DFT results

tetragonal Ga₂In₃Se₂Te₃ (space group I4/mmm, no. 139), (100)-oriented surface, thickness t = 6.2 Å / PBEsol / average DOS within approximately ±0.2 eV of the Fermi level: 0.394 states/eV per atom
cubic Br₆Fr₂KY (space group Fm-3m, no. 225), (110)-oriented surface, thickness t = 8.2 Å / PBEsol / E_surf: 0.11 J/m²